trigonal YGa$_{4}$ScN$_{6}$ in P3m1; DFT (LDA); hole effective mass (harmonic mean over directions) 0.576 m0
triclinic K$_{6}$B$_{2}$Sb$_{3}$As in P1; DFT-PBEsol; hole effective mass (harmonic mean over directions) 0.742 m0; G$_{VRH}$ 6.63 GPa; isotropic Young's modulus in the Voigt–Reuss–Hill (VRH) scheme 17.42 GPa; maximum phonon frequency at Γ (simulation cell) 911.6 cm⁻¹; Poisson's ratio (Hill) 0.313; polycrystalline longitudinal sound velocity 2.945 km/s
orthorhombic Ba$_{2}$As$_{2}$O$_{7}$ in Imma; TM; hole effective mass (harmonic mean over directions) 1.449 m0
MgCdZn3Se5 in R3m; DFT (r2SCAN); hole effective mass (harmonic mean over directions) 0.410 m0
orthorhombic CsKAuAs in Ama2; DFT-PBEsol; hole effective mass (harmonic mean over directions) 1.646 m0; G$_{VRH}$ 6.81 GPa; isotropic Young's modulus in the Voigt–Reuss–Hill (VRH) scheme 18.30 GPa; Poisson's ratio (Hill) 0.344; polycrystalline longitudinal sound velocity 2.241 km/s
rhombohedral ordered PbSe$_{0.8}$Te$_{0.2}$ in R3m; AM05; hole effective mass (harmonic mean over directions) 0.579 m0
tetragonal ordered YSc$_{0.5}$In$_{0.5}$N$_{2}$ in I4/mmm; DFT (LDA); hole effective mass (harmonic mean over directions) 0.273 m0
tetragonal Pb$_{2}$SiO$_{4}$ in I4/mmm; DFT-PBEsol; hole effective mass (harmonic mean over directions) 0.802 m0
tetragonal Fr$_{2}$AgSbBr$_{2}$Cl$_{4}$ in I4/mmm; DFT (r2SCAN); hole effective mass (harmonic mean over directions) 0.358 m0
cubic LiScAuTl in F$\bar{4}$3m; DFT (r2SCAN) (remark: doubtful: the gap is so narrow that the bands may be inverted); hole effective mass (harmonic mean over directions) 0.325 m0
monoclinic K$_{2}$PBr$_{5}$ in C2; DFT (r2SCAN) (remark: doubtful); hole effective mass (harmonic mean over directions) 1.681 m0
tetragonal Ba$_{2}$MgTe$_{2}$Cl$_{2}$ in I4/mmm; DFT-PBEsol; hole effective mass (harmonic mean over directions) 0.447 m0; G$_{VRH}$ 11.24 GPa; isotropic Young's modulus in the Voigt–Reuss–Hill (VRH) scheme 30.04 GPa; second-order elastic constant C$_{11}$ 55.67 GPa; second-order elastic constant C$_{12}$ 10.61 GPa
orthorhombic B$_{2}$NP in Pmn2$_{1}$; HSEsol; hole effective mass (harmonic mean over directions) 0.345 m0
NaLi2AsBr6 in R-3; DFT (LDA); hole effective mass (harmonic mean over directions) 2.726 m0
rhombohedral TaV$_{2}$MoO$_{6}$ in R3; DFT (r2SCAN) (remark: doubtful); hole effective mass (harmonic mean over directions) 4.300 m0; maximum local spin moment 2.112 Bohr magnetons
RbKHgTe in F-43m; DFT-PBEsol; hole effective mass (harmonic mean over directions) 0.550 m0; G$_{VRH}$ 9.60 GPa; isotropic Young's modulus in the Voigt–Reuss–Hill (VRH) scheme 24.13 GPa; second-order elastic constant C$_{11}$ 25.39 GPa; second-order elastic constant C$_{12}$ 12.14 GPa
monoclinic Cd$_{3}$HgZn$_{2}$Se$_{6}$ in Cm; DFT-PBEsol; hole effective mass (harmonic mean over directions) 0.104 m0; G$_{VRH}$ 18.56 GPa; isotropic Young's modulus in the Voigt–Reuss–Hill (VRH) scheme 50.06 GPa; maximum phonon frequency at Γ (simulation cell) 211.8 cm⁻¹; Poisson's ratio (Hill) 0.348; polycrystalline longitudinal sound velocity 3.634 km/s
trigonal Mg$_{5}$HgS$_{2}$Te$_{4}$ in P3m1; DFT-PBEsol; hole effective mass (harmonic mean over directions) 0.251 m0
tetragonal NaLaHfO$_{4}$ in P4/nmm; r2SCAN+D3(BJ) (remark: doubtful); hole effective mass (harmonic mean over directions) 6.718 m0
orthorhombic ordered Cs$_{0.25}$Rb$_{0.75}$CN in Fmm2; N12 (remark: doubtful); hole effective mass (harmonic mean over directions) 3.365 m0
monoclinic Hf$_{3}$S$_{5}$Se in Cm; DFT (r2SCAN); hole effective mass (harmonic mean over directions) 0.474 m0
monoclinic ordered GeS$_{0.5}$Te$_{0.5}$Se in Cm; rVV10 (remark: doubtful: the gap is so narrow that the bands may be inverted); hole effective mass (harmonic mean over directions) 1.475 m0
rhombohedral Cs$_{2}$KInCl$_{6}$ in R$\bar{3}$; DFT-PBEsol (remark: doubtful); hole effective mass (harmonic mean over directions) 2.969 m0
monoclinic Pb$_{2}$ZnSn$_{3}$Se$_{6}$ in C2/m; DFT (r2SCAN); hole effective mass (harmonic mean over directions) 0.270 m0